With r2SCAN+rVV10, we obtain for orthorhombic KYHgS<sub>3</sub> (space group Cmcm) a formation energy from the elements of -1.48 eV/atom.
Calculations on monoclinic Rb<sub>2</sub>Ag<sub>2</sub>PaSe<sub>4</sub> (space group C2/m) with hybrid DFT (HSE06) yield a calculated band-gap energy of 2.00 eV.
With DFT (r2SCAN), we obtain for orthorhombic Zr<sub>3</sub>Rh (space group Cmcm) a real part of the dielectric constant at a wavelength of 633 nm of -3.6 and an ε<sub>2</sub> at 633 nm of 26.
With DFT (r2SCAN), we obtain for tetragonal MgHf<sub>3</sub>Pd<sub>12</sub> (space group P4/mmm) a DOS(E<sub>F</sub>) of 0.29 per eV per atom.
Calculations on monoclinic V<sub>2</sub>Cr<sub>8</sub>Fe (space group C2/m) with DFT (r2SCAN) yield a V<sub>zz</sub>(V) of -1.02 ×10²¹ V/m², a η<sub>Q</sub>(V) of 0.76, a modulus of the vanadium nuclear quadrupole coupling e²Qq/h of 1.28 MHz, a highest-frequency V NQR line of 0.258 MHz, a V<sub>zz</sub>(Fe) of 1.35 ×10²¹ V/m² and a η<sub>Q</sub>(Fe) of 0.24.
Calculations on rhombohedral Sr<sub>2</sub>Cu<sub>15</sub>Ga<sub>2</sub> (space group R-3m) with DFT (r2SCAN) yield an interband ε<sub>2</sub> at 3 eV of 7.9 and an interband ε<sub>2</sub> at 5 eV of 5.0.
With DFT (r2SCAN), we obtain for rhombohedral ThPuS<sub>2</sub> (space group R-3m) a calculated fundamental gap including spin–orbit effects of 0.00 eV.
Calculations on KFeF4 (space group Pnma) with r2SCAN+U shifted to the HSE06 gap yield an a-axis refractive index at 589 nm of 1.52, a refractive index n<sub>b</sub> at 589 nm of 1.49 and a real part of the refractive index for E ∥ c at 589 nm of 1.50.